Computed values

When an N atom (in F2N; bonded to 2 F, and to Ge of the surface) of reacted NF3 (split into F2N (on Ge) and F (on Si)) on Si0.5Ge0.5(100), with OH on each dimer's Si and H on its Ge, on alternate sides of the row (coverage 0.82 per nm²) is calculated with r2SCAN+rVV10 (remark: one random arrangement of the alloy; other products may be lower), the d_min(N–F) is 1.43 Å, the maximum N–F bond length is 1.44 Å, the length of the N-Ge bond to the substrate is 2.00 Å and the vertical position with respect to the top non-H surface atom prior to adsorption is 0.4 Å.